DFT results

Calculations on the surface reaction MoCl_ad → Mo_ad + Cl_ad on Si/Mo(110) (Si precoverage 14.3 atoms nm⁻²) (1.12 nm² cell) with harmonic transition-state theory on r2SCAN+rVV10//rev-vdW-DF2 (remark: the same calculation in rev-vdW-DF2 missed its lab check on clean surfaces' barriers; the surface itself rearranges; the barrier may be too high, as the path starts above the reactants' lowest state) yield a log₁₀ of the forward rate constant kf (s⁻¹) at 200 °C of 6.6, a log₁₀ of the forward rate constant kf (s⁻¹) at 300 °C of 7.5, a log₁₀ of the forward rate constant kf (s⁻¹) at 400 °C of 8.2 and a common logarithm of the rate constant of the back reaction in s⁻¹ per site, at 300 °C and unit coverages of 8.9.

Calculations on electron-impact polar dissociation of Rh(NH₂) gas to NH₂⁻ + Rh⁺ with CCSD(T)//ωB97X-D3(BJ) (remark: not checked against measurements; an atom's spin-orbit lowering may be too small) yield a thermodynamic threshold energy at 0 K of 9.26 eV.

Calculations on the elementary step CCHCH₂CCCH₂CH₂CHO* + * → CCHCH₂CCCH₂CH₂CO* + H* on Ru(0001) with harmonic transition-state theory on r2SCAN+rVV10//rev-vdW-DF2 (remark: the same calculation in rev-vdW-DF2 missed its lab check on barriers) yield a log₁₀ of the forward rate constant kf (s⁻¹) at 200 °C of 12.5, a log₁₀ of the forward rate constant kf (s⁻¹) at 300 °C of 12.7, a log₁₀ of the forward rate constant kf (s⁻¹) at 400 °C of 12.9 and a common logarithm of the rate constant of the back reaction in s⁻¹ per site, at 300 °C and unit coverages of 6.7.

With r2SCAN on PBEsol geometries, we obtain for a random distribution of O on the N sublattice of trigonal Ta₂N (P-3m1) (3.0 per 100 lattice sites, or 9% of the N sites) an approximate Ta share of the projected DOS at the Fermi level of 95 %, an approximate N share of the projected DOS at the Fermi level of 4 % and an approximate O share of the projected DOS at the Fermi level of 1 %.